Computed values

Calculations on the reaction SiMe3(NEt2) → SiMe3* + NEt2* (with one of the surface's OH pulled off it and onto the Si, so that the unit has no bond to the surface; SiMe3(NEt2) = (diethylamino)trimethylsilane) on amorphous HfO2 surface with an OH density of 6.7 nm⁻² (1.19 nm² supercell, gas pressure 10 Pa) with transition-state theory on rev-vdW-DF2//r2SCAN+rVV10 (remark: this method missed its lab check on sticking probabilities; a product has no bond to the surface, and might desorb; one patch of a glass that a learned potential made; the product can fall back, so it assumes a further step that takes 1 s; with estimated vibrations) yield a base-10 logarithm of the per-site net rate in s⁻¹ at 150 °C, assuming no competing reactions of -15.3, a base-10 logarithm of the per-site net rate in s⁻¹ at 250 °C, assuming no competing reactions of -14.5, a base-10 logarithm of the per-site net rate in s⁻¹ at 350 °C, assuming no competing reactions of -14.9 and a base-10 logarithm of the per-site net rate in s⁻¹ at 450 °C, assuming no competing reactions of -15.2. With transition-state theory on rev-vdW-DF2//r2SCAN+rVV10, we obtain for the reaction Mo(C6H6)(C6H6·H)* + H2 → Mo(C6H6·H)(H2)* + C6H6 (with the co-reactant's H-H bond parted) on methylated amorphous SiO2 (a model of SiOCH), with 2.8 Si-CH3 and 1.4 OH per nm², carrying the product of O-H* + Mo(C6H6)2 → O-Mo(C6H6)(C6H6·H)* (1.45 nm² supercell, gas pressure 10 Pa) (remark: not checked against measurements; a lower path may exist; one patch of a glass that a learned potential made; the adsorbed product is no minimum; the slab may have a lower form) a base-10 logarithm of the per-site net rate in s⁻¹ at 150 °C, assuming no competing reactions of -5.9, a base-10 logarithm of the per-site net rate in s⁻¹ at 250 °C, assuming no competing reactions of -4.1, a base-10 logarithm of the per-site net rate in s⁻¹ at 350 °C, assuming no competing reactions of -2.9 and a base-10 logarithm of the per-site net rate in s⁻¹ at 450 °C, assuming no competing reactions of -1.9. Calculations on the reaction Ru(tmm)(CO)3 → Ru(tmm)(CO)2* + CO* (Ru(tmm)(CO)3 = tricarbonyl(trimethylenemethane)ruthenium) at a full inhibitor layer of (dimethylamino)trimethylsilane (bound by SiMe3(NMe2) → SiC5H14N* + ½ H2; 2.0 per nm²) on clean (100) surface of copper (1.01 nm² supercell, gas pressure 10 Pa) with transition-state theory on rev-vdW-DF2//r2SCAN+rVV10 (remark: not checked against measurements; the product can fall back, so it assumes a further step that takes 1 s; with estimated vibrations) yield a base-10 logarithm of the per-site net rate in s⁻¹ at 150 °C, assuming no competing reactions of -22.6, a base-10 logarithm of the per-site net rate in s⁻¹ at 250 °C, assuming no competing reactions of -20.7 and a base-10 logarithm of the per-site net rate in s⁻¹ at 350 °C, assuming no competing reactions of -19.5. With transition-state theory on rev-vdW-DF2//r2SCAN+rVV10, we obtain for the reaction [C11H19O2]* + Mo(CO)6 → [C11H19O2]Mo(CO)5* + CO at a full inhibitor layer of 2,2,6,6-tetramethyl-3,5-heptanedione (enol) (bound by Hthd → C11H19O2* + ½ H2; 1.7 per nm²) on bare TiN(100) (1.78 nm² cell, gas at 10 Pa) (remark: not checked against measurements; from a constrained structure, not a true saddle; its electronic state is in doubt; with estimated vibrations) a base-10 logarithm of the per-site net rate in s⁻¹ at 150 °C, assuming no competing reactions of -28.0, a base-10 logarithm of the per-site net rate in s⁻¹ at 250 °C, assuming no competing reactions of -23.0 and a base-10 logarithm of the per-site net rate in s⁻¹ at 350 °C, assuming no competing reactions of -19.6. With transition-state theory on rev-vdW-DF2//r2SCAN+rVV10, we obtain for the reaction [C4H10Si]* + Ru(tmm)(CO)3 → [C4H10Si]Ru(tmm)(CO)2* + CO (Ru(tmm)(CO)3 = tricarbonyl(trimethylenemethane)ruthenium) at a full inhibitor layer of butylsilane (bound by SiH3(nBu) → SiC4H10* + H2; 6.3 per nm²), less one molecule per cell, on bare Ru(0001) (1.57 nm² cell, gas at 10 Pa) (remark: not checked against measurements; a structure isn't fully relaxed; from a constrained structure, not a true saddle; the final products' energy is unknown; the reference layer relaxed to a lower form; with estimated vibrations) a base-10 logarithm of the per-site net rate in s⁻¹ at 150 °C, assuming no competing reactions of -78.3, a base-10 logarithm of the per-site net rate in s⁻¹ at 250 °C, assuming no competing reactions of -63.6 and a base-10 logarithm of the per-site net rate in s⁻¹ at 350 °C, assuming no competing reactions of -53.5.